Calculated properties

* Ba2MnCrO6 [P4/mmm]: MACE-MPA-0 (machine-learned potential) (remark: without LO-TO splitting) top optical phonon 542 cm⁻¹